DFT results

[HSE06] Hf₄Zr₃CN₆ [#8], substitutional fluorine impurity at the nitrogen site (site 6 of 6), 1 out of 18: average DOS within approximately ±0.4 eV of the Fermi level = 0.260 states/eV per atom
[r²SCAN] rutile iridium oxide, substitutional titanium impurity at the iridium site, 1 out of 8: average DOS within approximately ±0.4 eV of the Fermi level = 0.419 states/eV per atom
[r²SCAN] Ti₅Pt₃ [#65], substitutional zinc impurity at the platinum site (next to 4 Pt and 8 Ti), 1 out of 12: average DOS within approximately ±0.4 eV of the Fermi level = 1.118 states/eV per atom
[PBEsol] UFe5Si3 [P4/mmm], Ge substituting for Si (8-fold site), 1 in 12 (remark: doubtful): average DOS within approximately ±0.4 eV of the Fermi level = 1.064 states/eV per atom, spin polarization around the Fermi energy = -31.44 %, total spin moment per cell = 11.35 μB, maximum local spin moment = 2.331 μB
[r2SCAN+SOC] simple cubic polonium: average DOS within approximately ±0.4 eV of the Fermi level = 0.592 states/eV per atom
[PBEsol] VPtSe₃Te, substitutional iodine impurity at the selenium site (site 3 of 3) in a sheet, 16.7% I doping: average DOS within approximately ±0.4 eV of the Fermi level = 0.449 states/eV per atom, spin polarization around the Fermi energy = 16.79 %, total spin moment per cell = 1.056 μB, maximum local spin moment = 0.596 μB
[HSE06] Co₂AgCu₃ [#156], substitutional nickel impurity at the copper site (next to 3 Ag and 9 Cu), 16.7% Ni doping (remark: doubtful: the cells may be in different spin or electronic states, so their differences needn't come from the stated change): average DOS within approximately ±0.4 eV of the Fermi level = 0.357 states/eV per atom, spin polarization around the Fermi energy = -36.45 %, total spin moment per cell = 8.553 μB, maximum local spin moment = 2.121 μB
[r2SCAN+SOC] Ti₇BiGa₄N₄ [#187], middle pair: average DOS within approximately ±0.4 eV of the Fermi level = 0.486 states/eV per atom, energy change ΔE on forming the pair from isolated defects = -0.321 eV
[HSE06] AuSn₄Sb₃ [#31]: average DOS within approximately ±0.4 eV of the Fermi level = 0.091 states/eV per atom
[PBEsol] Zr₄RuAlC₂ [#187], substitutional germanium impurity at the carbon site, 1 out of 8: average DOS within approximately ±0.4 eV of the Fermi level = 0.575 states/eV per atom
[PBEsol] Zr₃PdZn₈ [#8], neutral missing zirconium atom (next to 3 Pd, 12 Zn and 1 Zr), 36-atom supercell: average DOS within approximately ±0.4 eV of the Fermi level = 0.604 states/eV per atom
[r²SCAN] CaCu5-type SrPt₅, substitutional nickel impurity at the platinum site (6-fold site), 1 out of 30: average DOS within approximately ±0.4 eV of the Fermi level = 0.680 states/eV per atom